amorphous Al2O3 bearing 7.2 fluorine atoms per square nanometer, surface O atom (bonded to 2 Al, and to B of the adsorbate; 2.0 Å below the adsorbate-free surface's top heavy atom) beside intact adsorbed BF3, at a coverage of 0.90/nm² | r²SCAN+rVV10 (remark: one small patch, and a learned potential made the glass; the surface is metastable, as it has a lower form; a bond of the surface opens) | O-Al bond length (min) 1.83 angstrom | length of the longest oxygen–aluminum bond 2.02 angstrom | O–B bond length to the adsorbate 1.43 angstrom